Simulation summary

When the bismuth magnesium iron oxide BiMg2FeO6 [R3, rhombohedral] is calculated with r2SCAN+rVV10, the magnetic moment is 0.00 μB per atom. We ran LDA on the zirconium nitride Zr5N6 [C2/m, monoclinic] and found that its density is 6.59 g/cm³, its energy above competing phases is 23 meV/atom and its states at Fermi level is 0.24 per eV per atom. When the yttrium indium oxide Y4In2O [I4/mmm, tetragonal] is calculated with r2SCAN+rVV10, the magnetic moment is 0.00 μB per atom. We ran r2SCAN+rVV10 on the (01-12) surface plane of Mg(CH5N3)6(BH4)2 [R-3, rhombohedral] and found that its surface energy is 0.25 J/m². When La11Ni4In9 intermetallic [Cmmm, orthorhombic] is calculated with r2SCAN, the formation energy is -0.58 eV per atom. We ran r2SCAN on the strontium silver arsenide SrAg3As2 [C2/m, monoclinic] and found that its formation energy is -0.45 eV per atom. We ran r2SCAN on scheelite hafnium germanate (species: O2) and found that its energy to give off O2 is 5.56 eV per molecule and its mass that the first step gives off as O2 is 10.2 %. When BiSnO2Br [I4mm, tetragonal] (scheme: MBD-FI, parts: layers) is calculated with HSE06 without dispersion (on r2SCAN+rVV10's structures), the exfoliation energy in HSE06 without a dispersion term is 4.8 meV/Å². We ran r2SCAN on the (131) surface plane of titanium niobium carbide TiNb5C6 [C2/m, monoclinic] and found that its work function is 3.61 eV. When the (0001) surface plane of nickel molybdenum sulfide NiMo2S4 [P-3m1, trigonal] (no spin) is calculated with r2SCAN+rVV10, the surface energy is 0.20 J/m². When Ca2TiO4 [Fd-3m] is calculated with r2SCAN, the formation energy is -3.30 eV per atom. When the (0001) surface plane of cadmium aluminum oxide CdAl10O16 [R3m, rhombohedral] is calculated with r2SCAN, the surface energy is 1.24 J/m². When Mn5Fe4O12 [P-1] is calculated with r2SCAN+U, the volume is 11.2 Å³ per atom. We ran r2SCAN on CuZn35O36 [P3m1] and found that its density is 5.72 g/cm³, its energy above competing phases is 12 meV/atom and its cohesive energy is 3.79 eV/atom. We ran LDA on interstitial Co (Co_i) in diplatinum silicide [I4/mmm, tetragonal] and found that its binding energy of one added Co atom is -1.09 eV, its volume that one added Co atom takes up is 4.3 Å³ and its change of the cell's net moment with one Co atom added is 0.00 μB. When the (30-1) surface plane of Tl2SnSeS2 [C2/m, monoclinic] is calculated with r2SCAN, the surface energy is 0.16 J/m². We ran r2SCAN+rVV10 on Hg24Cd7RuSe32 [P1] and found that its computed band gap is 0.00 eV. We ran r2SCAN on Y2SiTe [R-3m, rhombohedral] and found that its formation energy is -1.30 eV per atom. When the nickel phosphide Ni8P3 [R-3c, rhombohedral] is calculated with r2SCAN, the shear modulus is 56 GPa and the Young's modulus is 155 GPa. We ran r2SCAN+rVV10 on the (001) surface of Y2BiO [P4/nmm] and found that its work function is 2.50 eV. When ordered Ga0.75Al0.25N [Cm, monoclinic] is calculated with a search for surface states (r2SCAN) (remark: may differ on a face or cut of like energy), the computed reach of empty surface states into the gap is 0.35 eV, the computed reach of filled surface states into the gap is 0.22 eV and the computed part of the gap that surface states fill is 0.57 eV. We ran derived from HSE06, and from the study of self-trapping (r2SCAN, with the carrier's self-interaction removed), with any spin-orbit correction on zircon-type lanthanum vanadate and found that its computed band gap, with any spin-orbit shift, less the depth of the self-trapped electron's level is 3.21 eV. When the (100) surface plane of TlNbOI4 [C2, monoclinic] is calculated with r2SCAN+rVV10, the ionization energy is 6.13 eV. When the (001) surface plane of NbCuGa intermetallic [Amm2, orthorhombic] is calculated with the study of adsorption in HSE06+D4 (starting from r2SCAN's structures) (remark: on one of two sides that nearly tie), the adsorption energy of S by HSE06+D4 is -2.84 eV.